Simulation summary

We ran DFT-r2SCAN on Mo on In's site next to interstitial O in bixbyite In2O3 (space group Ia-3) (charge 0, C1 symmetry, local vibrational mode: the 3rd highest of 6, mostly of atoms other than the defect's O) (remark: its lab check passed, but had no case like this) and found that its harmonic ¹⁶O → ¹⁸O isotope shift for the defect O atom is -3.2 1/cm.

When W on Hf's site next to interstitial O in HfZrO4 (space group Pc) (polar orthorhombic phase, Hf and Zr in alternate (001) planes, charge 0, at a 3-fold site of O, C1 symmetry, local vibrational mode: the 2nd highest of 2, mostly of atoms other than the defect's O) is calculated with DFT-r2SCAN (remark: its lab check passed, but had no case like this; may lie within the host's longitudinal optical band), the harmonic ¹⁶O → ¹⁸O isotope shift for the defect O atom is -5.6 1/cm and the isotopic shift in harmonic frequency on substituting ¹⁸O for ¹⁶O at a site 2.44 Å from the defect's O is -19.1 1/cm.

When a Mg–Be defect pair (Mg_{Ga}–Be_{i}) in wurtzite GaN (space group P6_3mc) (charge +1, Cs symmetry, local vibrational mode: the 5th highest of 8, in a phonon gap) is calculated with DFT-r2SCAN (remark: its lab check passed, but had no case like this), the Δω_harm (¹⁴N → ¹⁵N at an N site 1.71 Å from the defect Be) is -6.9 1/cm.

We ran DFT-r2SCAN on the N interstitial in zinc-blende AsGa (charge -1, Cs symmetry, local vibrational mode: the highest of 3) and found that its harmonic wavenumber shift Δν for ¹⁵N-for-¹⁴N substitution at the defect's nitrogen atom is -24.8 1/cm.